Task: estimate the DFT-LDA result for TaNO [I4$_{1}$md, #109] ((001)-plane biaxial strain: -3%).
Answer: calculated band gap 1.76 eV
Experimentally, unstrained TaNO (P21/c) has a band gap of 2.5 eV (approximate value).

Task: estimate the SCAN result for Pd$_{4}$Mo [I4/m, #87] ((001)-plane biaxial strain: +3%).
Answer: calculated band gap 0.00 eV

Q: What does DFT (PBEsol) give for YLaK$_{2}$O$_{4}$ [P2/m, #10] (shear strain of +2.25% between the [010] and [001] directions)?
A: The calculated band gap is 3.51 eV.

Task: estimate the HISS result for Au$_{2}$Pd$_{8}$FeCr [Fmmm, #69] (remark: not the ground state).
Answer: calculated band gap 0.00 eV